Calculated properties

compound & space group & system & theory & remark & result \\
\hline
hexagonal AsRuZr(11-21) & - & - & RPBE & - & RPBE-calculated hydrogen adsorption energy ΔE_H* -0.89 eV; RPBE-calculated sulfur adsorption energy ΔE_S* -2.64 eV; DFT-RPBE ΔΔE_ads(H − S) 1.75 eV \\
chalcopyrite magnesium silicon arsenide & - & - & r²SCAN+rVV10 & - & hydrogenic donor binding energy 42.3 meV; effective Bohr radius of a hydrogenic donor 15.8 angstrom; effective static dielectric constant seen by a point charge 10.8 \\
AgIn5S4Se4 & #111 & - & the study of doping limits (r²SCAN+rVV10, against HSE06's band edges) & - & CBM energy minus n-type Fermi-level pinning energy -0.191 eV; p-type doping limit above the VBM 0.33 eV \\
BS3Zr3 & #11 & - & DFT (r2SCAN) & - & enthalpy of formation -1.59 eV per atom \\
Cs3Eu4AgMo8O32 & C2 & - & DFT (r2SCAN) & - & modulus of rigidity 13 GPa; Young's modulus of elasticity 34 GPa \\
Mo2NbTi2 & #139 & - & DFT (r2SCAN) & - & crystallographic density Dx 7.64 g cm⁻³; formation energy ΔEcp relative to the most competing phases 42 meV/atom; energy of cohesion 5.46 eV per atom; electronic density of states at the Fermi level N(EF) 0.90 per eV per atom \\
ZrIr & Cmcm & - & DFT (r2SCAN) & - & enthalpy of formation -0.97 eV per atom \\
CrGa2(100) & #123 & - & RPBE & - & RPBE-calculated hydrogen adsorption energy ΔE_H* -0.42 eV; OH adsorption energy (RPBE) -0.711 eV; ΔE_H* − ΔE_OH* from RPBE 0.29 eV \\
TlGaTe2 (thallium gallium telluride) & #140 & (321) face & DFT (r2SCAN) & - & surface formation energy 0.22 J/m2 \\
Fe4GaMn(10-12) & #156 & - & DFT (r2SCAN) & - & surface formation energy 1.97 J/m2 \\
AgIrS2 & #11 & - & a search for surface states (r²SCAN+rVV10) & may differ on a face or cut of like energy & calculated in-gap extent of unoccupied surface states below the bulk CBM 0.00 eV; calculated in-gap extent of occupied surface states above the bulk VBM 0.21 eV; calculated total extent of surface states into the band gap 0.21 eV \\
CdMgS4Zn2 & #121 & neutral V(Cd) center & r²SCAN+rVV10 & - & net moment change per monovacancy (ΔM_vac) 0.00 μ_B \\
Hf7TiSn8F48 & Fm-3m & - & r²SCAN0 & - & crystallographic density Dx 3.91 g cm⁻³; formation energy ΔEcp relative to the most competing phases 84 meV/atom \\
PbGa2O4 & Ama2 & - & DFT (r2SCAN) & - & Wulff shape flatness 1.13; area-averaged γ of the equilibrium crystal shape (ECS) 0.97 J/m2 \\
Bi2OSr3 & #55 & - & DFT (r2SCAN) & - & average volume per atom 31.0 Å3/atom \\
As2Mg2Zn & #156 & - & G0W0 with spin-orbit coupling & - & calculated Eg 1.33 eV \\